{"compound": "Ni4Ga2Ge5(0001)", "space_group": "R-3m", "method": "RPBE", "DFT (RPBE) adsorption energy for C* [eV]": 3.88, "DFT-RPBE CH3 adsorption energy [eV]": 0.79, "E_ads(C) − E_ads(CH3) (RPBE) [eV]": 3.10}
{"compound": "Ga2WN4", "space_group": "I-4", "method": "r²SCAN+rVV10", "heat of formation [eV/atom]": -0.4}
{"compound": "YB", "space_group": "R-3m", "method": "r²SCAN+D4", "shear modulus [GPa]": 31, "Young's modulus of elasticity [GPa]": 82}
{"compound": "Cs2CdO2", "space_group": "I4/mmm", "method": "r²SCAN+rVV10", "net spin moment [μB/atom]": 0.0}
{"compound": "KMnO2", "space_group": "Cmcm", "method": "PBEsol", "net spin moment [μB/atom]": 0.0}
{"compound": "Cu7Sn6Bi2", "space_group": "P-3m1", "method": "r²SCAN", "heat of formation [eV/atom]": 0.0}
{"compound": "Pd2SiSe4", "space_group": "I4/m", "method": "rev-vdW-DF2", "theoretical min. direct gap [eV]": 1.13}
{"compound": "Au2TeO6", "space_group": "P21/c", "method": "r²SCAN+D4", "theoretical band-gap energy [eV]": 0.5}